With transition-state theory on r2SCAN+rVV10, we obtain for the reaction Nb-O + H2 → Nb-H + H-O of one molecule with one Nb-O bond in amorphous phase of Nb$_{2}$O$_{5}$ (single reaction site picked for a low TS: breaking bond 3.99 Å, first shell of attacked Nb 6 O, first shell of leaving O 2 Nb, angles to the bond at leaving atom 55° and 167°) (remark: not checked against measurements; a learned potential made the glass; other bonds change too; the search is unsure in glasses with a metal; reducing the cations instead may be far more favourable; the attacked bond doesn't fully break; no tunnelling or back reaction) a log10 of the rate constant in s⁻¹ (once the molecule is beside the bond, 400 °C) of 7.9 and a log10 of the rate constant in s⁻¹ (once the molecule is beside the bond, 900 °C) of 9.8. With BEEF-vdW + harmonic transition-state theory on rescaled rev-vdW-DF2 geometries and vibrations, we obtain for outward diffusion of N at the ferromagnetic Ni(111) surface (2.1 N atoms/nm², from its most stable site 2.15 to 4.3 Å deep to that up to 2.15 Å deep) (remark: the same calculation in rev-vdW-DF2 missed its lab check) a log10 of the rate constant in s⁻¹ (200 °C) of -3.2, a log10 of the rate constant in s⁻¹ (300 °C) of -0.4 and a log10 of the rate constant in s⁻¹ (400 °C) of 1.6. With r2SCAN+rVV10 + harmonic transition-state theory on rescaled rev-vdW-DF2 geometries and vibrations, we obtain for Cl diffusion into the Ti(0001) surface (1.9 Cl/nm², most stable surface site → most stable subsurface site within the top 2.15 Å) (remark: not checked against measurements; magnetic, but relaxed without spin) a log10 of the rate constant in s⁻¹ (200 °C) of -23.9, a log10 of the rate constant in s⁻¹ (300 °C) of -17.6 and a log10 of the rate constant in s⁻¹ (400 °C) of -13.1. Calculations on P diffusion into the Nb(110) surface (1.6 P atoms/nm² coverage, out of the favoured surface site into the favoured site 2.15 to 4.3 Å below the surface) with r2SCAN+rVV10 + harmonic transition-state theory on rescaled rev-vdW-DF2 geometries and vibrations (remark: not checked against measurements) yield a log10 of the rate constant in s⁻¹ (200 °C) of -25.2, a log10 of the rate constant in s⁻¹ (300 °C) of -18.7 and a log10 of the rate constant in s⁻¹ (400 °C) of -14.1. With rev-vdW-DF2 + harmonic transition-state theory, we obtain for O migration toward the Sc-terminated (010) face of ScSi from below (axes c < a < b, 1.7 O atoms/nm², from its most stable site 2.15 to 4.3 Å deep to that up to 2.15 Å deep) (remark: not checked against measurements; run without spin, though it may be magnetic) a log10 of the rate constant in s⁻¹ (200 °C) of 0.7, a log10 of the rate constant in s⁻¹ (300 °C) of 2.8 and a log10 of the rate constant in s⁻¹ (400 °C) of 4.3. Calculations on the reaction Mg-O + H2 → Mg-H + H-O of one molecule with one Mg-O bond in amorphous phase of MgSiO$_{3}$ (for a single typical 2.21 Å bond, target Mg 5-fold coordinated by O, leaving O attached to 2 Si and 1 Mg at 90° and 120° to the bond) with transition-state theory on r2SCAN+rVV10 (remark: not checked against measurements; a learned potential made the glass; other bonds change too; the search is unsure in glasses with a metal; the highest of 2 saddles; no tunnelling or back reaction) yield a log10 of the rate constant in s⁻¹ (once the molecule is beside the bond, 400 °C) of -8.9, a log10 of the rate per bond in s⁻¹ (in equilibrium with the gas at 1 bar, 400 °C) of -13.6, a log10 of the rate constant in s⁻¹ (once the molecule is beside the bond, 900 °C) of -0.4 and a log10 of the rate per bond in s⁻¹ (in equilibrium with the gas at 1 bar, 900 °C) of -4.9. With transition-state theory on r2SCAN+rVV10, we obtain for the reaction P-O + HBr → P-Br + H-O of one molecule with one P-O bond in phosphosilicate glass with one P to eight Si (modelled as Si32P4O74) (at one 1.54 Å bond picked as typical, with the attacked P bonded to 4 O, and the leaving O to 1 P and 1 Si at an angle of 157° to the bond) (remark: not checked against measurements; the glass is a bond-switching model; may be several orders of magnitude too high; rough, as the saddle's unstable mode wasn't resolved; no tunnelling or back reaction) a log10 of the rate constant in s⁻¹ (once the molecule is beside the bond, 25 °C) of -31.5 and a log10 of the rate per bond in s⁻¹ (in equilibrium with the gas at 1 bar, 25 °C) of -31.8. With transition-state theory on r2SCAN+rVV10, we obtain for the reaction Ga-O + H2 → Ga-H + H-O of one molecule with one Ga-O bond in amorphous phase of Ga$_{2}$O$_{3}$ (scission of a representative 1.92 Å bond, with 5 O around the attacked gallium and 3 Ga around the leaving oxygen, whose other bonds lie 113° and 115° from it) (remark: not checked against measurements; a learned potential made the glass; the search is unsure in glasses with a metal; reducing the cations instead may be far more favourable; a higher saddle may lie on the way; no tunnelling or back reaction) a log10 of the rate constant in s⁻¹ (once the molecule is beside the bond, 400 °C) of 1.6, a log10 of the rate per bond in s⁻¹ (in equilibrium with the gas at 1 bar, 400 °C) of -10.1, a log10 of the rate constant in s⁻¹ (once the molecule is beside the bond, 900 °C) of 6.3 and a log10 of the rate per bond in s⁻¹ (in equilibrium with the gas at 1 bar, 900 °C) of -2.9. With rev-vdW-DF2 + harmonic transition-state theory, we obtain for diffusion of subsurface O toward the Si/Ti-terminated Ti$_{5}$Si$_{3}$(0001) surface (2.1 O/nm², subsurface (≤ 2.15 Å deep) → surface, most stable site of each) (remark: not checked against measurements) a log10 of the rate constant in s⁻¹ (200 °C) of -3.2, a log10 of the rate constant in s⁻¹ (300 °C) of -0.4 and a log10 of the rate constant in s⁻¹ (400 °C) of 1.5. Calculations on the reaction Ge-S + H2 → Ge-H + H-S of one molecule with one Ge-S bond in amorphous phase of GeS$_{2}$ (one typical bond, r = 2.22 Å, θ(Ge–S–Ge) = 106°, nearest neighbors of attacked Ge: 4 S, of leaving S: 2 Ge) with transition-state theory on r2SCAN+rVV10 (remark: not checked against measurements; a learned potential made the glass; may be several orders of magnitude too high; no tunnelling or back reaction) yield a log10 of the rate constant in s⁻¹ (once the molecule is beside the bond, 25 °C) of -23.7 and a log10 of the rate per bond in s⁻¹ (in equilibrium with the gas at 1 bar, 25 °C) of -26.8. With transition-state theory on r2SCAN+rVV10, we obtain for the reaction Si-CH3 + H2S → Si-SH + CH4 of one molecule with one Si-CH3 bond in methyl-terminated OSG (SiCOH) with Me/Si = 1.0 (Si$_{22}$C$_{22}$O$_{33}$H$_{66}$ cell) (at a representative bond of 1.84 Å, the attacked Si has O at 1.62, 1.63 and 1.63 Å and C at 1.84 Å, the leaving C has 3 H and 1 Si at angles of 111°, 111°, 111° to the bond) (remark: not checked against measurements; the glass is a bond-switching model; may be several orders of magnitude too high; no tunnelling or back reaction) a log10 of the rate constant in s⁻¹ (once the molecule is beside the bond, 25 °C) of -30.7 and a log10 of the rate per bond in s⁻¹ (in equilibrium with the gas at 1 bar, 25 °C) of -34.5. Calculations on the reaction Y-O + H2 → Y-H + H-O of one molecule with one Y-O bond in amorphous phase of Y$_{2}$O$_{3}$ (single reaction site picked for a low TS: breaking bond 2.32 Å, first shell of attacked Y 6 O, first shell of leaving O 3 Y, angles to the bond at leaving atom 96° and 131°) with transition-state theory on r2SCAN+rVV10 (remark: not checked against measurements; a learned potential made the glass; other bonds change too; the search is unsure in glasses with a metal; includes the molecule's move from another atom, where it may react more easily; no tunnelling or back reaction) yield a log10 of the rate constant in s⁻¹ (once the molecule is beside the bond, 400 °C) of 12.4 and a log10 of the rate constant in s⁻¹ (once the molecule is beside the bond, 900 °C) of 12.5. Calculations on outward diffusion of C at the Si-terminated C49-TiSi$_{2}$(021) surface (axes a < c < b, 1.2 C atoms/nm², from its most stable site up to 2.37 Å deep to that on the surface) with RPBE + harmonic transition-state theory on rescaled rev-vdW-DF2 geometries and vibrations (remark: not checked against measurements; the real surface would probably be partly covered by its own adatoms) yield a log10 of the rate constant in s⁻¹ (200 °C) of 6.2, a log10 of the rate constant in s⁻¹ (300 °C) of 7.4 and a log10 of the rate constant in s⁻¹ (400 °C) of 8.3. With rev-vdW-DF2 + harmonic transition-state theory, we obtain for inward diffusion of P at the Al/Ir-terminated IrAl(110) surface (2.0 P atoms/nm², from its most stable site on the surface to that 2.15 to 4.3 Å deep) (remark: not checked against measurements; a whole plane shifted sideways, so it may depend on the slab's size; a lower route may have been missed; rough, as the saddle is mainly a motion of other atoms; the saddle leads to a state with a displaced host atom) a log10 of the rate constant in s⁻¹ (200 °C) of -51.6, a log10 of the rate constant in s⁻¹ (300 °C) of -40.4 and a log10 of the rate constant in s⁻¹ (400 °C) of -32.5. With rev-vdW-DF2 + harmonic transition-state theory, we obtain for out-diffusion of fluorine at the (111) face of palladium (the most weakly bound atom of an adsorbed layer of 5.0 F atoms/nm² (3 per cell), with the others left on the surface, from its most stable site 2.15 to 4.3 Å deep to that on the surface) (remark: not checked against measurements; a host atom moved far off its site; the saddle leads to a state with a displaced host atom) a log10 of the rate constant in s⁻¹ (200 °C) of 6.1, a log10 of the rate constant in s⁻¹ (300 °C) of 7.3 and a log10 of the rate constant in s⁻¹ (400 °C) of 8.2. Calculations on the reaction Zn-O + H2O → Zn-OH + H-O of one molecule with one Zn-O bond in amorphous phase of ZnSnO$_{3}$ (at one 1.98 Å bond picked for a low product, with the attacked Zn bonded to 5 O, and the leaving O to 2 Zn and 2 Sn at angles of 94°, 102° and 108° to the bond) with transition-state theory on r2SCAN+rVV10 (remark: not checked against measurements; a learned potential made the glass; other bonds change too; may be several orders of magnitude too high; the search is unsure in glasses with a metal; includes the molecule's move from another atom, where it may react more easily; the attacked bond doesn't fully break; no tunnelling or back reaction) yield a log10 of the rate constant in s⁻¹ (once the molecule is beside the bond, 25 °C) of -12.0.